Calculated properties

| compound | space group | system | functional | remark | result |
|---|---|---|---|---|---|
| (11-20) HgAsP surface | R3m | 3.5 Å thick film | r²SCAN | - | density of states within about 0.2 eV of the Fermi level 0.389 states/eV per atom |
| Ag3Zn3Ga2 | C2/m | (010) surface, 5.1 Å film | HSE06 | - | density of states within about 0.2 eV of the Fermi level 0.255 states/eV per atom |
| (11-20) Co2La surface | P6/mmm | 9.7 Å thick film | r²SCAN | - | density of states within about 0.2 eV of the Fermi level 0.683 states/eV per atom; spin polarisation near the Fermi level -32.56 %; largest spin moment on one atom 1.756 μB |
| (10-10) NiZrGe surface | P63mc | 10.6 Å thick film | PBEsol | - | density of states within about 0.2 eV of the Fermi level 0.700 states/eV per atom |
| (001) Cu4Ag surface | C2/m | 12.4 Å thick film | HSE06 | doubtful | density of states within about 0.2 eV of the Fermi level 0.271 states/eV per atom |
| CoSi | P21/c | (001) surface, 9.0 Å film | HSE06 | - | density of states within about 0.2 eV of the Fermi level 0.149 states/eV per atom |
| Cu2AgAu2Pd2 | C2/m | - | HSEsol | - | density of states within about 0.2 eV of the Fermi level 0.225 states/eV per atom |
| CuAg3Co2 | P3m1 | - | PBEsol | - | density of states within about 0.2 eV of the Fermi level 0.839 states/eV per atom; spin polarisation near the Fermi level -62.73 %; shear modulus (Hill average) 49.52 GPa; Young's modulus (Hill average) 133.8 GPa; elastic constant C11 241.6 GPa; elastic constant C12 140.2 GPa |
| Ti2Ga5 | P4/mbm | (100) surface, 4.5 Å film | HSE06 | - | density of states within about 0.2 eV of the Fermi level 0.682 states/eV per atom |
| (110) GaCu2Mn surface | Fm-3m | 8.3 Å thick film | BEEF-vdW | - | density of states within about 0.2 eV of the Fermi level 0.449 states/eV per atom; largest spin moment on one atom 3.920 μB |
| (001) InY5Se4 surface | I4/m | 8.7 Å thick film | r²SCAN | - | density of states within about 0.2 eV of the Fermi level 0.357 states/eV per atom |
| Ti5VRh6 | Immm | (001) surface, 6.0 Å film | PBEsol | - | density of states within about 0.2 eV of the Fermi level 0.968 states/eV per atom |
| Cu3YMg3 | - | (0001) thin film, around 9 Å in thickness, indices relative to the ordered structure's axes, outermost Mg exchanged for Li | PBEsol | - | density of states within about 0.2 eV of the Fermi level 0.574 states/eV per atom |
| (100) In2Au3Pt surface | C2/m | 6.3 Å thick film | HSE06 | - | density of states within about 0.2 eV of the Fermi level 0.248 states/eV per atom |
| NiTaHf2 | P4/mmm | - | r2SCAN+rVV10 | - | density of states within about 0.2 eV of the Fermi level 0.697 states/eV per atom; mean Fermi velocity 3.189 10⁵ m/s |
| La3Ni | Pnma | (100) surface, 3.5 Å film | PBEsol | - | density of states within about 0.2 eV of the Fermi level 2.127 states/eV per atom |
| (0001) In2Au5Sb2 surface | P-3m1 | 13.6 Å thick film | r²SCAN | doubtful | density of states within about 0.2 eV of the Fermi level 0.478 states/eV per atom |
| (110) Al3CuRu surface | I4mm | 8.8 Å thick film | r²SCAN | doubtful | density of states within about 0.2 eV of the Fermi level 0.345 states/eV per atom |
| (11-20) SnAu2Sb surface | R-3m | 6.1 Å thick film | LDA | - | density of states within about 0.2 eV of the Fermi level 0.524 states/eV per atom |
| Ge3C | R-3m | (11-20) surface, 7.3 Å film | r²SCAN | - | density of states within about 0.2 eV of the Fermi level 0.329 states/eV per atom |
| (100) Cu8Si surface | I4/mmm | 7.5 Å thick film | PBEsol | - | density of states within about 0.2 eV of the Fermi level 0.362 states/eV per atom |
| CuHfSc | P4/nmm | - | HSE12s | - | density of states within about 0.2 eV of the Fermi level 0.750 states/eV per atom |
| (100) TiYGe surface | I4/mmm | 8.0 Å thick film | PBEsol | - | density of states within about 0.2 eV of the Fermi level 1.173 states/eV per atom; spin polarisation near the Fermi level 2.33 %; largest spin moment on one atom 0.930 μB |
| TaIrAl | P-62m | (10-10) surface, 19.3 Å film | HSE06 | - | density of states within about 0.2 eV of the Fermi level 0.401 states/eV per atom |
| Sc3CAs | Cmcm | (100) surface, 3.5 Å film | vdW-DF2 | - | density of states within about 0.2 eV of the Fermi level 1.253 states/eV per atom |
| Ir2SrGe2 | I4/mmm | - | HISS | - | density of states within about 0.2 eV of the Fermi level 0.191 states/eV per atom |
| Ni2Si | P-62m | (10-10) surface, 22.1 Å film | HSE06 | - | density of states within about 0.2 eV of the Fermi level 0.280 states/eV per atom |
| (100) NiAsS surface | Pca21 | 11.2 Å thick film | HSE12s | - | density of states within about 0.2 eV of the Fermi level 0.197 states/eV per atom |
| AlAg2 | P21/m | - | r²SCAN | - | density of states within about 0.2 eV of the Fermi level 0.256 states/eV per atom |
| (100) IrFe7 surface | I4/mmm | 4.0 Å thick film | r2SCAN+rVV10 | - | density of states within about 0.2 eV of the Fermi level 1.014 states/eV per atom; spin polarisation near the Fermi level -66.81 %; largest spin moment on one atom 3.098 μB |
| (110) Cu2Pt3W surface | P4/mmm | 3.9 Å thick film | r²SCAN | - | density of states within about 0.2 eV of the Fermi level 0.754 states/eV per atom |
| (110) RhRu5Ta6 surface | C2/m | 8.1 Å thick film | HSE06 | - | density of states within about 0.2 eV of the Fermi level 0.544 states/eV per atom |